Calculations on BaLa2Ga2As4 (C2/c) with r²SCAN yield a net spin moment of 0.00 Bohr magnetons per atom.